Simulation summary

With r2SCAN, we obtain for CdPt₁₀SbSi₂ (I4/mmm) a volume of 15.9 Å^3/atom. With PBEsol, we obtain for a neutral sulfur-site vacancy in AlAuS₂ (P4₂/m) (32-atom cell, from the pure elements) a formation energy of 1.96 eV. Calculations on an atomically thin sheet of VHf₂S₆ (R3̄) (2 layers) with r2SCAN+rVV10 yield a work function Φ of 6.33 eV. Calculations on a neutral bismuth-site vacancy (site 1 of 2) in Bi₂Sb₄SeTe₈ (P3m1) (45-atom cell, from the pure elements) with r2SCAN+D3(BJ) yield a formation energy of 2.30 eV. With WC, we obtain for the (0 0 1) face of YMgGe (I4/mmm) (22.7 Å film) a work function Φ of 2.98 eV. Calculations on Sn₂CaS₃ (I4/mmm) with optPBE-vdW yield a calculated band gap Eg of 0.38 eV. Calculations on ScLa₄ (I4/mmm) with r2SCAN yield a DOS within ~0.2 eV of EF of 1.411 states/eV per atom. With HSE06, we obtain for NiCo₂Te₆ (P3̄1m) (remark: doubtful: it includes the strain energy of another functional's geometry) a ΔHf of -0.23 eV per atom. Calculations on the (1 0 0) face of TiSiNbGe₃ (C2) (4.3 Å film) with mBEEF yield a DOS within ~0.2 eV of EF of 0.315 states/eV per atom. Calculations on the (112̄0) face of Sn₆Cu₃AuCo₂ (P312) (7.0 Å film) with LDA yield a work function Φ of 4.40 eV. With HISS, we obtain for GaAuBa₄ (P4/mmm) a DOS within ~0.4 eV of EF of 0.854 states/eV per atom. Calculations on the (1 0 0) face of BiBaS₂F (P4/nmm) (6.3 Å film) with LDA yield an ionization energy of 4.50 eV.